Compound & Symmetry & System & Functional & Remark & Magnetic moment [μB/atom] \\
\hline
MnFeGe$_{2}$ & P4/mmm, tetragonal & - & DFT-PBEsol & - & 0.17 \\
Fe$_{5}$CoNi$_{2}$ & I4/mmm, tetragonal & (001) biaxial strain, ε = +2% & r2SCAN-L & - & 2.02 \\
ZrV$_{3}$S$_{5}$Te$_{3}$ & P3m1, trigonal & keeping the ZrMo$_{3}$S$_{5}$Te$_{3}$ lattice & HSE06+D3(BJ) & - & 0.32 \\
hexagonal Gd2O3 & P-3m1 & +1% biaxial strain in the (10-10) plane & DFT-r2SCAN & - & 2.80 \\
Mo$_{4}$Co$_{3}$Cu$_{3}$ & P3m1, trigonal & - & DFT-r2SCAN & - & 0.43 \\
Co$_{2}$CrGaO$_{6}$ & R3, rhombohedral & (0001) in-plane biaxial strain of +1.6%, no out-of-plane cell relaxation & DFT-HSE06 & - & 0.30 \\
Rb$_{2}$NaFeBr$_{6}$ & Immm, orthorhombic & 120° spin spiral & B3LYP & - & 0.00 \\
LaNiO2 & P4/mmm & - & PBEsol+SOC & - & 0.02 \\
VCr2CoRh4 & I4/mmm & at 6 GPa & DFT-r2SCAN & doubtful & 0.16 \\
Ni$_{3}$Ir$_{2}$PtCu$_{9}$ & Cm, monoclinic & - & HISS & - & 0.27 \\
LiNiC$_{2}$O$_{6}$ & R$\bar{3}$, rhombohedral & - & vdW-DF-C09 & - & 0.10 \\
NpFe$_{2}$Si$_{2}$ & I4/mmm, tetragonal & - & DFT-PBEsol & - & 0.54 \\
Fe$_{8}$Al & I4/mmm, tetragonal & - & DFT-r2SCAN & - & 2.28 \\
ZnV$_{2}$O$_{4}$ & I4$_{1}$/amd, tetragonal & - & MS0 & - & 0.00 \\
BaLuMn$_{2}$O$_{6}$ & P4/mmm, tetragonal & - & DFT-HSE06 & - & 0.70 \\
Mg$_{2}$GdPt$_{9}$ & R$\bar{3}$m, rhombohedral & keeping the Mg$_{2}$GdNi$_{9}$ lattice & MS-B86bl & doubtful & 0.58 \\
Mn$_{2}$Co$_{4}$GeSb & P4/mmm, tetragonal & - & r2SCAN-L & - & 1.38 \\
Co$_{4}$Pt$_{3}$Mn$_{2}$ & C2/m, monoclinic & (001) biaxial strain, ε = -3.6% & optPBE-vdW & - & 1.19 \\
FeMnCo$_{2}$Ni$_{8}$ & P$\bar{3}$1m, trigonal & - & r2SCAN-L & - & 1.20 \\
TiWCo$_{5}$IrAl$_{4}$ & Pmmm, orthorhombic & - & DFT-r2SCAN & - & 0.31 \\
Mn$_{3}$GaVSe$_{8}$ & R3m, rhombohedral & - & r2SCAN-L & doubtful & 0.54 \\
VTi$_{2}$S$_{2}$Se$_{4}$ & P3m1, trigonal & - & HSE06+D3(BJ) & - & 0.11 \\
FeCuGe & Cmcm & on the lattice of FeCuSi & DFT-PBEsol & - & 0.00 \\
Ba2MnSe4 & Fmmm & - & DFT-PBEsol & not the ground state & 0.00 \\